Simulation summary

r2SCAN gives Ga on Zn's site next to Na on Zn's site in wurtzite ZnO [P63mc] (charge 0) a Bader charge of O (one atom 1.2 Å from the defect's centre) of -1.30 e, a Bader charge of O (mean over 2 atoms 2.5 Å from the defect's centre) of -1.29 e, a Bader charge of O (mean over 2 atoms 2.7 Å from the defect's centre) of -1.29 e, a Bader charge of Zn (one atom 2.8 Å from the defect's centre) of 1.27 e, a Bader charge of O (one atom 3.4 Å from the defect's centre) of -1.29 e and a Bader charge of O (mean over 2 atoms 3.6 Å from the defect's centre) of -1.28 e.
PBE0-D3(BJ)//ωB97X-D3(BJ) predicts that gaseous RhF2Cl (name: chlorodifluororhodium) (remark: the singlet is spin-contaminated, so the true gap is probably about twice this) has an electronic energy of the singlet relative to the triplet of 0.33 eV.
r2SCAN+rVV10 with HSE06 band edges predicts that a Ti interstitial defect (Tiᵢ) in h-boron nitride [P6₃/mmc] (in the growth that favours it most, with chemical potentials relative to the elements of -1.98 eV for Ti) (remark: a lower state may be missing; not checked against measurements) has a formation energy with Fermi level at valence band top (charge +1) of 1.64 eV, a formation energy with Fermi level at valence band top (charge 0) of 5.52 eV, a formation energy with Fermi level at valence band top (charge -1) of 10.25 eV, a formation energy with Fermi level at valence band top (charge -2) of 16.58 eV and a formation energy with Fermi level in mid gap of 4.40 eV.
rev-vdW-DF2 gives the dissociation of adsorbed H₂O into adsorbed OH and H on the Co/Si-terminated CoSi₂(110) surface (remark: not checked against measurements) a reaction energy (each species adsorbed separately) of -0.77 eV.
DD-RSH-CAM gives Sb at the Al position (Sb_Al) in CuAu-ordered AlGaAs₂ [P4̄m2] (an ordered alloy) an emission width at 300 K (electron capture at charge +2) of 0.26 eV.
HSE06 predicts that a vacant O site with 2 additional F near the a-SiO₂/a-InGaZnO₄ interface (model #2) (0.5 Å into the amorphous InGaZnO4 from interface 2) (remark: one site in one model; not checked against measurements) has a binding energy (positive if bound) relative to 2 free F atoms (charge 0 before and after) of 10.03 eV.
LAK on r2SCAN geometries gives an In atom (neighbours O at 2.10, 2.16, 2.21, 2.22, 2.25 and 2.34 Å; nearest metal Zn at 2.92 Å; 2.89 Å from the defect) at interstitial H (charge 0; as H on metal; nearest metals Zn at 1.7 Å, Ga at 2.5 Å, Ga at 2.8 Å, Ga at 2.9 Å and In at 2.9 Å) in amorphous In-Ga-Zn-O (In:Ga:Zn = 1:2:1) (remark: a learned potential made the glass; the isotropic part lacks core polarization; this form is never the stable one in HSE06) an isotropic ¹¹⁵In hyperfine coupling of -26.7 MHz, a principal ¹¹⁵In hyperfine value (smallest in size) of -25.2 MHz, a principal ¹¹⁵In hyperfine value (middle in size) of -26.6 MHz and a principal ¹¹⁵In hyperfine value (largest in size) of -28.3 MHz.
r2SCAN gives a Zn atom (with a share of the trapped electrons; neighbours O at 1.94, 1.99 and 1.99 Å; nearest metal In at 2.53 Å; 4.38 Å from the defect) at interstitial H (charge -1; as a hydroxyl; nearest metals Zn at 2.6 Å, Zn at 2.6 Å, Ga at 2.6 Å, Ga at 2.6 Å and In at 2.9 Å) in amorphous In-Ga-Zn oxide (In:Ga:Zn = 1:1:2) (remark: not checked against measurements; a learned potential made the glass; metals trap two of the electrons, and in HSE06 such forms are almost never as stable as charge +1; includes a lasting rearrangement of the glass; without the cell's charged background, about 0.2 eV higher per unit of positive charge; with the core hole its sign may differ) an initial-state Zn 1s binding-energy shift (relative to its element's mean in the defect-free film) of 0.90 eV and an initial-state Zn 1s binding-energy shift (relative to the same atom without the defect) of 0.73 eV.
r2SCAN+rVV10//rev-vdW-DF2 predicts that splitting of chemisorbed SiHI into adsorbed SiH and an iodine adatom on Si-terminated MoSi₂(112) with the tetragonal structure (remark: the same calculation in rev-vdW-DF2 missed its lab check; the surface itself rearranges) has an activation barrier from the adsorbed reactant of 0.18 eV.
r2SCAN with half a core hole predicts that an O atom (neighbours Ga at 1.81 Å (which has 4 O), Ga at 1.87 Å (4 O), Ga at 1.91 Å (4 O); 2.42 Å from the defect) at an O vacancy (charge +2; the missing O was bonded to 2 In and 2 Ga; nearest metals Ga at 2.3 Å, In at 2.3 Å, Ga at 2.6 Å, In at 2.6 Å and In at 3.4 Å) in amorphous In-Ga-Zn-O (In:Ga:Zn = 4:2:3) (1 eV broadening, energy scale calibrated to ZnO's measured peak) (remark: such values missed their lab check; a learned potential made the glass) has an onset of the O K-edge absorption (where the cross-section reaches 0.25 Mb) of 533.24 eV, a centroid of the O K-edge absorption (over 528 to 548 eV) of 539.36 eV, a peak energy of the O K-edge absorption (1st of 3 peaks) of 536.3 eV, a peak energy of the O K-edge absorption (2nd of 3 peaks) of 538.1 eV and a peak energy of the O K-edge absorption (3rd of 3 peaks) of 546.7 eV.
RPBE//rev-vdW-DF2 predicts that the dissociation of adsorbed Ru(CO)₂ into adsorbed Ru(CO) and adsorbed CO on the Ru/Si-terminated (110) surface of CsCl-type RuSi (remark: this method puts whole depositions too far uphill) has a reaction energy (each species adsorbed separately) of 0.29 eV.
r2SCAN+rVV10 gives the etch step *Ga + *NH2 + HF(g) → *Ga-F + NH3(g) (HF turning NH2 into NH3; once the site has reacted with 2 HF) on clean GaN(101̄0) surface (0.99 nm² cell) a highest occupied level of the slab (before the step, relative to vacuum) of -6.72 eV, a lowest unoccupied level of the slab (before the step, relative to vacuum) of -4.68 eV and a change in the cell's outward dipole (at the transition state, from the surface before the step) of -0.08 e Å.